First-principles data

[DFT-r2SCAN] CrFeNi6 (P4/mmm): density of states within about 0.4 eV of the Fermi level = 0.856 states/eV per atom, spin polarisation near the Fermi level = 13.83 %, largest spin moment on one atom = 3.205 μB
[TM] Ti3Ni4 (#148), Rh at the Ti position, 1 of 12 replaced: density of states within about 0.4 eV of the Fermi level = 0.834 states/eV per atom
[MGGAC] Ru2OsP12 (#1): onset of strong absorption (10 per μm) = 2.419 eV, reflectance at 589 nm = 38.11 %, refractive index at 589 nm = 4.224, extinction coefficient at 589 nm = 0.102, refractive index at 193 nm = 2.490, extinction coefficient at 193 nm = 2.898
[optPBE-vdW] ordered WSe0.5Te1.5, Sb at the Te position (site 1 of 3) in a sheet, 1 of 18 replaced (remark: doubtful): work function = 4.87 eV
[AM05] RuPt12Pd3 (P4/mmm), Ga substituting for Pt (site 3 of 5), 1 in 24 (remark: doubtful: it includes the strain energy of another functional's geometry): substitution energy = -1.70 eV
[HSE12] BaFeRhAs2 (#119), (100) facet, slab thickness = 7.9 Å: density of states within about 0.2 eV of the Fermi level = 0.239 states/eV per atom, spin polarisation near the Fermi level = 30.53 %, largest spin moment on one atom = 3.326 μB
[DFT-HSE06] Fe5Co3 (#139), (100) facet, slab thickness = 5.9 Å (remark: doubtful: it includes the strain energy of another functional's geometry): surface energy = 2.42 J/m2
[r²SCAN+SOC] Ca4MgGa3 (#123), Hg at the Ga position (site 1 of 3), 1 of 12 replaced: density of states within about 0.4 eV of the Fermi level = 0.438 states/eV per atom
[DFT-PBEsol] MgZn2S2Te (#44), (100) facet, slab thickness = 8.0 Å: ionization energy = 5.31 eV
[DFT-r2SCAN] Ta3Au2 (#139): density of states within about 0.4 eV of the Fermi level = 0.558 states/eV per atom, shear modulus (Hill average) = 73.35 GPa, Young's modulus (Hill average) = 197.2 GPa, Poisson's ratio (Hill average) = 0.344, longitudinal speed of sound in a polycrystal = 4.171 km/s, transverse speed of sound in a polycrystal = 2.034 km/s
[r²SCAN-L] BiRu2AlO6 (#146), neutral Ru monovacancy (site 2 of 2), 40-atom cell, chemical potentials of the pure elements (remark: doubtful: it includes the strain energy of another functional's geometry): formation energy = -1.48 eV
[DFT-PBEsol] Cd4ZnS4Te (#119), (100) facet, slab thickness = 8.3 Å: ionization energy = 5.16 eV
[DFT (LDA)] MnRu5 (#38) (remark: doubtful: it includes the strain energy of another functional's geometry): formation energy = 0.01 eV/atom
[r²SCAN+SOC] auricupride (AuCu3), Zn at the Au position, 1 of 8 replaced: density of states within about 0.4 eV of the Fermi level = 0.295 states/eV per atom
[DFT-r2SCAN] PdRh2S4 (#141), neutral S-on-Rh antisite, supercell of 28 atoms: mean outward shift of the defect site's first shell of neighbours = 0.015 Å, largest shift of a host atom = 0.062 Å
[SevenNet-0 (machine-learned potential)] RuCoGa2 (#225), neutral Ru-on-Ga antisite, 32-atom cell, chemical potentials of the pure elements: formation energy = 0.98 eV
[DFT-HSE06] La2Au3Ag (#69), Hg at the Au position (site 1 of 2), 1 of 18 replaced: substitution energy = 0.21 eV
[DFT-PBEsol] BeCdSe2 (#26), (010) facet, slab thickness = 13.9 Å: surface energy = 0.42 J/m2
[DFT-PBEsol] CrRh2 (P63/mmc), (10-10) surface, 4.6 Å film (remark: doubtful): work function = 4.80 eV
[BLYP] Mo2AlN (P63/mmc): density of states within about 0.4 eV of the Fermi level = 0.672 states/eV per atom
[PET-OMat-S (machine-learned potential)] Al2Mo4W (#160): formation energy = -0.07 eV/atom
[Hartree-Fock] Na2BiInSe4 (#10), neutral Na monovacancy (site 2 of 2), supercell of 32 atoms (remark: doubtful): net spin moment of the cell = 0.000 μB, largest spin moment on one atom = 0.000 μB
[TM] Ti4Rh3 (R-3), neutral Ti vacancy (next to 8 Ti), 28-atom cell: density of states within about 0.4 eV of the Fermi level = 1.161 states/eV per atom
[DFT-r2SCAN] ScMoO2 (#166), (10-10) facet, slab thickness = 3.5 Å (remark: doubtful: it includes the strain energy of another functional's geometry): surface energy = 1.55 J/m2